Computed values

C6H3Li2N3O7 (space group P21); r²SCAN+rVV10 and r²SCAN; band center of the strongest IR absorption: 1085 cm⁻¹; highest infrared intensity among the vibrational modes: 1403 km/mol; summed IR intensity ΣI_IR: 10814 km/mol; maximum polar-mode LO frequency ωLO: 3196 cm⁻¹
brannerite-type CuV2O6 (space group C2/m); r²SCAN and HSE06; band center of the strongest IR absorption: 523 cm⁻¹; highest infrared intensity among the vibrational modes: 4379 km/mol; summed IR intensity ΣI_IR: 11534 km/mol; maximum polar-mode LO frequency ωLO: 989 cm⁻¹
Bi12FeO20 (space group I222); r²SCAN+U and HSE06; band center of the strongest IR absorption: 301 cm⁻¹; highest infrared intensity among the vibrational modes: 2882 km/mol; summed IR intensity ΣI_IR: 34994 km/mol; maximum polar-mode LO frequency ωLO: 650 cm⁻¹
double perovskite Sr2AlTaO6; DFT-r2SCAN; band center of the strongest IR absorption: 278 cm⁻¹; highest infrared intensity among the vibrational modes: 5084 km/mol; summed IR intensity ΣI_IR: 10469 km/mol; maximum polar-mode LO frequency ωLO: 778 cm⁻¹
Na2Li3CoO4 (space group Pnnm); r²SCAN+U and HSE06; band center of the strongest IR absorption: 639 cm⁻¹; highest infrared intensity among the vibrational modes: 747 km/mol; summed IR intensity ΣI_IR: 4747 km/mol; maximum polar-mode LO frequency ωLO: 775 cm⁻¹
Sr2CoTeO6 (space group P-1); r²SCAN+U and HSE06; band center of the strongest IR absorption: 638 cm⁻¹; highest infrared intensity among the vibrational modes: 907 km/mol; summed IR intensity ΣI_IR: 6573 km/mol; maximum polar-mode LO frequency ωLO: 747 cm⁻¹
MgZn3S4 (space group I-42m); DFT-r2SCAN; band center of the strongest IR absorption: 276 cm⁻¹; highest infrared intensity among the vibrational modes: 1076 km/mol; summed IR intensity ΣI_IR: 2405 km/mol; maximum polar-mode LO frequency ωLO: 395 cm⁻¹
BaCu4TiO(PO4)4 (space group P4212); r²SCAN and HSE06; band center of the strongest IR absorption: 1027 cm⁻¹; highest infrared intensity among the vibrational modes: 6280 km/mol; summed IR intensity ΣI_IR: 21195 km/mol; maximum polar-mode LO frequency ωLO: 1189 cm⁻¹
InV3O9 (space group C2/c); DFT-r2SCAN; band center of the strongest IR absorption: 786 cm⁻¹; highest infrared intensity among the vibrational modes: 3444 km/mol; summed IR intensity ΣI_IR: 16318 km/mol; maximum polar-mode LO frequency ωLO: 1044 cm⁻¹
ZnSb2F12 (space group P-1); r²SCAN+rVV10 and r²SCAN; band center of the strongest IR absorption: 585 cm⁻¹; highest infrared intensity among the vibrational modes: 425 km/mol; summed IR intensity ΣI_IR: 2925 km/mol; maximum polar-mode LO frequency ωLO: 724 cm⁻¹
Gd6WO12 (space group R-3); PBEsol+U; band center of the strongest IR absorption: 300 cm⁻¹; highest infrared intensity among the vibrational modes: 6967 km/mol; summed IR intensity ΣI_IR: 20241 km/mol; maximum polar-mode LO frequency ωLO: 655 cm⁻¹
Zn2MoO4(TeO3) (space group P21); DFT-r2SCAN; band center of the strongest IR absorption: 674 cm⁻¹; highest infrared intensity among the vibrational modes: 1297 km/mol; summed IR intensity ΣI_IR: 7471 km/mol; maximum polar-mode LO frequency ωLO: 942 cm⁻¹
KPO2NH (space group R-3); DFT-r2SCAN; band center of the strongest IR absorption: 3298 cm⁻¹; highest infrared intensity among the vibrational modes: 708 km/mol; summed IR intensity ΣI_IR: 3201 km/mol; maximum polar-mode LO frequency ωLO: 3326 cm⁻¹
CuGaAl4Se8 (space group P-42m); DFT-r2SCAN; band center of the strongest IR absorption: 360 cm⁻¹; highest infrared intensity among the vibrational modes: 1504 km/mol; summed IR intensity ΣI_IR: 4115 km/mol; maximum polar-mode LO frequency ωLO: 424 cm⁻¹
Er3O2F5 (space group Pnma); DFT-r2SCAN; band center of the strongest IR absorption: 248 cm⁻¹; highest infrared intensity among the vibrational modes: 435 km/mol; summed IR intensity ΣI_IR: 3994 km/mol; maximum polar-mode LO frequency ωLO: 627 cm⁻¹
HfAuIn (space group F-43m); DFT-r2SCAN; band center of the strongest IR absorption: 161 cm⁻¹; highest infrared intensity among the vibrational modes: 161 km/mol; summed IR intensity ΣI_IR: 272 km/mol; maximum polar-mode LO frequency ωLO: 169 cm⁻¹
MgIn2Te2Se2 (space group C2); r²SCAN+rVV10 and r²SCAN; band center of the strongest IR absorption: 268 cm⁻¹; highest infrared intensity among the vibrational modes: 271 km/mol; summed IR intensity ΣI_IR: 1370 km/mol; maximum polar-mode LO frequency ωLO: 287 cm⁻¹
Bi6WO12 (space group R-3); DFT-r2SCAN; band center of the strongest IR absorption: 579 cm⁻¹; highest infrared intensity among the vibrational modes: 6240 km/mol; summed IR intensity ΣI_IR: 27718 km/mol; maximum polar-mode LO frequency ωLO: 689 cm⁻¹
Ca2V3O8 (space group P63); r²SCAN+U and HSE06; band center of the strongest IR absorption: 284 cm⁻¹; highest infrared intensity among the vibrational modes: 2467 km/mol; summed IR intensity ΣI_IR: 15656 km/mol; maximum polar-mode LO frequency ωLO: 788 cm⁻¹
La2AgPtO6 (space group C2/m); r²SCAN and HSE06; band center of the strongest IR absorption: 491 cm⁻¹; highest infrared intensity among the vibrational modes: 1110 km/mol; summed IR intensity ΣI_IR: 6709 km/mol; maximum polar-mode LO frequency ωLO: 642 cm⁻¹
MgSeO4 (space group Pnma); DFT-r2SCAN; band center of the strongest IR absorption: 815 cm⁻¹; highest infrared intensity among the vibrational modes: 468 km/mol; summed IR intensity ΣI_IR: 2888 km/mol; maximum polar-mode LO frequency ωLO: 990 cm⁻¹
Na2Se2O7 (space group P-1); DFT-r2SCAN; band center of the strongest IR absorption: 646 cm⁻¹; highest infrared intensity among the vibrational modes: 625 km/mol; summed IR intensity ΣI_IR: 3556 km/mol; maximum polar-mode LO frequency ωLO: 999 cm⁻¹
gaspéite (NiCO3); r²SCAN+U and HSE06; band center of the strongest IR absorption: 1415 cm⁻¹; highest infrared intensity among the vibrational modes: 3134 km/mol; summed IR intensity ΣI_IR: 3841 km/mol; maximum polar-mode LO frequency ωLO: 1581 cm⁻¹
CaScF5 (space group Immm); DFT-r2SCAN; band center of the strongest IR absorption: 491 cm⁻¹; highest infrared intensity among the vibrational modes: 843 km/mol; summed IR intensity ΣI_IR: 2749 km/mol; maximum polar-mode LO frequency ωLO: 669 cm⁻¹
pseudowollastonite-type SrSiO3; DFT-r2SCAN; band center of the strongest IR absorption: 1048 cm⁻¹; highest infrared intensity among the vibrational modes: 773 km/mol; summed IR intensity ΣI_IR: 2973 km/mol; maximum polar-mode LO frequency ωLO: 1147 cm⁻¹
Ba3Mo2O8 (space group C2); r²SCAN+U and HSE06; band center of the strongest IR absorption: 710 cm⁻¹; highest infrared intensity among the vibrational modes: 2341 km/mol; summed IR intensity ΣI_IR: 9774 km/mol; maximum polar-mode LO frequency ωLO: 838 cm⁻¹
Rb2PdTe2 (space group Immm); r²SCAN+rVV10 and r²SCAN; band center of the strongest IR absorption: 196 cm⁻¹; highest infrared intensity among the vibrational modes: 92.3 km/mol; summed IR intensity ΣI_IR: 241 km/mol; maximum polar-mode LO frequency ωLO: 202 cm⁻¹
BiFeO3 (space group R3m); PBEsol+U; band center of the strongest IR absorption: 353 cm⁻¹; highest infrared intensity among the vibrational modes: 1431 km/mol; summed IR intensity ΣI_IR: 5490 km/mol; maximum polar-mode LO frequency ωLO: 623 cm⁻¹
Sr3CaSn4O12 (space group Pm); DFT-r2SCAN; band center of the strongest IR absorption: 618 cm⁻¹; highest infrared intensity among the vibrational modes: 1710 km/mol; summed IR intensity ΣI_IR: 14752 km/mol; maximum polar-mode LO frequency ωLO: 745 cm⁻¹
α-Na3AlF6; DFT-r2SCAN; band center of the strongest IR absorption: 573 cm⁻¹; highest infrared intensity among the vibrational modes: 389 km/mol; summed IR intensity ΣI_IR: 2129 km/mol; maximum polar-mode LO frequency ωLO: 683 cm⁻¹
NbSb3(PO4)6 (space group R3); DFT-r2SCAN; band center of the strongest IR absorption: 995 cm⁻¹; highest infrared intensity among the vibrational modes: 6960 km/mol; summed IR intensity ΣI_IR: 39491 km/mol; maximum polar-mode LO frequency ωLO: 1243 cm⁻¹
BaCaB2O5 (space group P21/c); DFT-r2SCAN; band center of the strongest IR absorption: 1091 cm⁻¹; highest infrared intensity among the vibrational modes: 1618 km/mol; summed IR intensity ΣI_IR: 6531 km/mol; maximum polar-mode LO frequency ωLO: 1471 cm⁻¹